DFT results

Calculations on an O vacancy near the interface of amorphous SiO2 on amorphous InGaZnO4 (model 2) (6.6 Å into the amorphous InGaZnO4 from interface 1, at a site bonded to 3 Ga + 1 In) with HSE (remark: one site in one model) yield a net spin polarization N↑ − N↓ in charge state +2 of 0.00 μ_B and a minimum Ga-In distance across the vacancy (q = +2) of 3.58 Å.

Calculations on interstitial-type H defect near the boundary of non-crystalline HfO2 on non-crystalline In3GaZn2O8 (6.2 Å into the amorphous HfO2 from interface 2, bonded to 1 O at charge +1, bonded to 3 Hf at charge -1) with HSE (remark: one site in one model; the H stays a proton, with its electrons on the stack's own atoms; a charge may be bound only by the small cell) yield a net spin polarization N↑ − N↓ in charge state 0 of 1 μ_B, a nearest-neighbor distance of the H atom, to O, charge state 0 of 1.045 Å, a Q(H) from IAO analysis, charge state 0 of 0.22 e and a highest Hirshfeld atomic spin density, on Hf, q = 0 of 0.24 μ_B.

With HSE, we obtain for a Si dangling bond (back-bonded to two Ge and one O) near the HfO2/SiO2/Si0.75Ge0.25(001) interface with Si0.75Ge0.25 strained to Si (0.4 Å into the Si0.75Ge0.25 from interface 4, the lower (001) face of Si0.75Ge0.25 against SiO2) (remark: one site in one model) a net spin polarization N↑ − N↓ in charge state 0 of 1 μ_B, a nearest-neighbor distance of the Si atom, to O, charge state 0 of 1.636 Å, a Q(Si) from IAO analysis, charge state 0 of 0.57 e and a highest Hirshfeld atomic spin density, on Si, q = 0 of 0.58 μ_B.

Calculations on a Ga dangling bond (backed by two As and one O) with Mg in place of the Ga near the interface of Al2O3 on Ga-terminated GaAs(001) (0.7 Å into the GaAs from interface 1, the upper cation-terminated (001) face of GaAs against Al2O3) with HSE (remark: one site in one model; the defect moves or rebonds away from this site) yield a net spin polarization N↑ − N↓ in charge state +1 of 1 μ_B, a nearest-neighbor distance of the Mg atom, to O, charge state +1 of 1.944 Å, a Q(Mg) from IAO analysis, charge state +1 of 1.60 e and a highest Hirshfeld atomic spin density, on As, q = +1 of 0.58 μ_B.

With HSE, we obtain for oxygen-vacancy–chlorine complex near the interface of an amorphous Al2O3 film on amorphous InGaZnO4 (6.4 Å into the amorphous InGaZnO4 from interface 1) (remark: one site in one model) a net spin polarization N↑ − N↓ in charge state +1 of 0.00 μ_B, a nearest-neighbor distance of the Cl atom, to Zn, charge state +1 of 2.386 Å and a Q(Cl) from IAO analysis, charge state +1 of -0.36 e.

Calculations on an O vacancy near the interface of amorphous HfO2 on amorphous InGaZn4O7 (2.7 Å into the amorphous InGaZn4O7 from interface 1, at a site bonded to 1 Ga + 3 Zn) with HSE (remark: one site in one model) yield a net spin polarization N↑ − N↓ in charge state +1 of 1 μ_B, a shortest Zn–Zn internuclear distance across the vacancy with defect charge q = +1 of 2.64 Å and a highest Hirshfeld atomic spin density, on Zn, q = +1 of 0.20 μ_B.

With HSE, we obtain for a Si dangling bond (backed by two Si and one O) with added F near the interface of HfO2/SiO2 on Si(001) (model 2) (0.6 Å into the Si from interface 4, the lower (001) face of Si against SiO2) (remark: one site in one model) a net spin polarization N↑ − N↓ in charge state 0 of 0.00 μ_B, a nearest-neighbor distance of the F atom, to Si, charge state 0 of 1.593 Å and a Q(F) from IAO analysis, charge state 0 of -0.53 e.

Calculations on an in-plane V_Se–V_Se divacancy in free-standing monolayer 1T-HfSe2 with HSE (remark: the spin is unsure; a carrier spreads over the cell; such sites, shapes and spins missed their lab check) yield a N_↑ − N_↓ (q = +2) of 2 μ_B, a N_↑ − N_↓ (q = +1) of 3 μ_B and a N_↑ − N_↓ (q = 0) of 2 μ_B.

Calculations on a C vacancy near the interface of SiO2 on 4H-SiC(11-20) (6.8 Å into the 4H-SiC from interface 2, at a site bonded to 4 Si) with HSE (remark: one site in one model) yield a net spin polarization N↑ − N↓ in charge state -2 of 0.00 μ_B and a shortest Si–Si internuclear distance across the vacancy with defect charge q = -2 of 2.46 Å.

With HSE, we obtain for free-standing Janus MoSSe ML (2H) containing Se at one S site (remark: such sites, shapes and spins missed their lab check) a N_↑ − N_↓ (q = 0) of 0.0 μ_B.

With HSE, we obtain for Zn_Sn defect in a free-standing SnO monolayer (remark: such sites, shapes and spins missed their lab check) a N_↑ − N_↓ (q = 0) of 0.0 μ_B, a nearest-neighbour Zn–O distance in charge state 0 of 1.98 Å, a Q_B(Zn) at q = 0 of 1.32 e, a N_↑ − N_↓ (q = -1) of 1 μ_B, a nearest-neighbour Zn–O distance in charge state -1 of 2.15 Å and a Q_B(Zn) at q = -1 of 0.75 e.

With HSE, we obtain for an O vacancy near the interface of Hf0.5Zr0.5O2 on SiO2 on Si(001) (1.7 Å into the amorphous SiO2 from interface 3, the second interface of SiO2 with Hf0.5Zr0.5O2, at a site bonded to 2 Si) (remark: one site in one model) a net spin polarization N↑ − N↓ in charge state +2 of 0.00 μ_B and a shortest Si–Si internuclear distance across the vacancy with defect charge q = +2 of 4.51 Å.

With HSE, we obtain for the N_Zr substitutional defect in freestanding single-layer β-ZrNCl (remark: such sites, shapes and spins missed their lab check) a N_↑ − N_↓ (q = +2) of 1 μ_B, a N_↑ − N_↓ (q = +1) of 0.0 μ_B, a N_↑ − N_↓ (q = 0) of 1 μ_B, a N_↑ − N_↓ (q = -1) of 0.0 μ_B and a N_↑ − N_↓ (q = -2) of 1 μ_B.

Calculations on N_Ge at a Ge dangling-bond site backed by three Ge atoms near the Ge(001)/Al2O3 interface (0.3 Å into the Ge from interface 1, the upper (001) face of Ge against Al2O3) with HSE (remark: one site in one model) yield a net spin polarization N↑ − N↓ in charge state -1 of 1 μ_B, a nearest-neighbor distance of the N atom, to Ge, charge state -1 of 1.891 Å, a Q(N) from IAO analysis, charge state -1 of -0.84 e and a highest Hirshfeld atomic spin density, on Ge, q = -1 of 0.06 μ_B.

With HSE, we obtain for the Ti adatom on freestanding monolayer 2H-MoS2 under 4% biaxial tensile strain (remark: such sites, shapes and spins missed their lab check) a N_↑ − N_↓ (q = +2) of 2 μ_B, a nearest-neighbour Ti–S distance in charge state +2 of 2.45 Å, a height of titanium above the surface atomic plane of the 2D layer (charge state +2) of 1.52 Å, a Q_B(Ti) at q = +2 of 1.43 e, a nearest-neighbour Ti–S distance in charge state +1 of 2.44 Å and a height of titanium above the surface atomic plane of the 2D layer (charge state +1) of 1.47 Å.

With HSE, we obtain for a single oxygen vacancy near the interface between (100)-oriented orthorhombic Hf0.5Zr0.5O2 and the amorphous SiO2 beneath it (3.0 Å into the orthorhombic Hf0.5Zr0.5O2 from interface 2, at a site bonded to 2 Hf + 1 Zr) (remark: one site in one model) a net spin polarization N↑ − N↓ in charge state 0 of 0.00 μ_B and a minimum Hf-Zr distance across the vacancy (q = 0) of 3.47 Å.

With HSE, we obtain for Al adatom on a freestanding GaSe monolayer (remark: such sites, shapes and spins missed their lab check) a N_↑ − N_↓ (q = -1) of 0.0 μ_B, a nearest-neighbour Al–Se distance in charge state -1 of 2.64 Å, a height of aluminum above the surface atomic plane of the 2D layer (charge state -1) of 1.98 Å and a Q_B(Al) at q = -1 of 0.78 e.

Calculations on an O vacancy with added 2 F near the interface of Si4O5N2 on Si(001) (0.3 Å into the amorphous Si4O5N2 from interface 1) with HSE (remark: one site in one model) yield a net spin polarization N↑ − N↓ in charge state 0 of 0.00 μ_B.

With HSE, we obtain for H_i in the interfacial region of HfO2 on Si(001) (7.9 Å into the Si from interface 2, the lower (001) face of Si against HfO2, bonded to 2 Si at charge +1, bonded to 1 Si at charge -1) (remark: one site in one model) a net spin polarization N↑ − N↓ in charge state 0 of 1 μ_B, a nearest-neighbor distance of the H atom, to Si, charge state 0 of 1.609 Å, a Q(H) from IAO analysis, charge state 0 of -0.11 e and a highest Hirshfeld atomic spin density, on Si, q = 0 of 0.20 μ_B.

With HSE, we obtain for V_O near the a-ZrO2/a-Al2O3 interface (4.1 Å into the amorphous ZrO2 from interface 2, at a site bonded to 3 Zr) (remark: one site in one model) a net spin polarization N↑ − N↓ in charge state +1 of 1 μ_B, a shortest Zr–Zr internuclear distance across the vacancy with defect charge q = +1 of 4.01 Å and a highest Hirshfeld atomic spin density, on Zr, q = +1 of 0.26 μ_B.

With HSE, we obtain for an adatom of Bi on free-standing monolayer 1T-ZrS2 (remark: such sites, shapes and spins missed their lab check) a N_↑ − N_↓ (q = +2) of 1 μ_B, a nearest-neighbour Bi–S distance in charge state +2 of 2.56 Å, a height of bismuth above the surface atomic plane of the 2D layer (charge state +2) of 1.86 Å, a Q_B(Bi) at q = +2 of 1.09 e, a nearest-neighbour Bi–S distance in charge state +1 of 2.58 Å and a height of bismuth above the surface atomic plane of the 2D layer (charge state +1) of 1.78 Å.

With HSE, we obtain for vanadium on W's site beside an adatom of H in free-standing monolayer 2H-WS2 (remark: the same atoms are lower as another defect; such sites, shapes and spins missed their lab check) a N_↑ − N_↓ (q = +1) of 1 μ_B, a nearest-neighbour V–S distance in charge state +1 of 2.31 Å, a Q_B(V) at q = +1 of 1.43 e, a nearest-neighbour H–S distance in charge state +1 of 1.35 Å, a height of hydrogen above the surface atomic plane of the 2D layer (charge state +1) of 1.20 Å and a Q_B(H) at q = +1 of 0.09 e.

With HSE, we obtain for an O vacancy in the near-interface region of SiO2 on strained Si0.75Ge0.25(110) (matched to Si) (5.5 Å into the amorphous SiO2 from interface 2, at a site bonded to 2 Si) (remark: one site in one model) a net spin polarization N↑ − N↓ in charge state +1 of 1 μ_B, a shortest Si–Si internuclear distance across the vacancy with defect charge q = +1 of 4.48 Å and a highest Hirshfeld atomic spin density, on Si, q = +1 of 0.70 μ_B.

Calculations on a Si dangling bond (backed by three Si, a model of the Pb1 centre) with B in place of the Si near the interface of SiO2/Si(001) (0.7 Å into the Si from interface 2) with HSE (remark: one site in one model) yield a net spin polarization N↑ − N↓ in charge state 0 of 0.00 μ_B, a nearest-neighbor distance of the B atom, to Si, charge state 0 of 2.028 Å and a Q(B) from IAO analysis, charge state 0 of -0.50 e.